{"formula": "TiTa", "sg": "P4/nmm", "case": "(001) surface, 12.9 Å film", "xc": "r2SCAN", "density of states N(E) averaged over approximately EF ± 0.2 eV [states/eV per atom]": 1.544}
{"formula": "InAsS", "sg": "P21/m, No. 11", "xc": "r²SCAN-L", "computed energy of the lowest unoccupied state relative to the highest occupied state [eV]": 0.000}
{"formula": "Cs2CuAuCl2Br4", "sg": "I4/mmm", "xc": "HSE06", "heat of formation [eV atom⁻¹]": -1.13}
{"formula": "Zr4VIrGa2", "sg": "I4/mmm", "xc": "r²SCAN+rVV10", "remark": "doubtful: it includes the strain energy of another functional's geometry", "excess enthalpy over a mechanical mixture of I4/mmm Zr5IrGa2 and I4/mmm V5IrGa2 [meV atom⁻¹]": -65.05}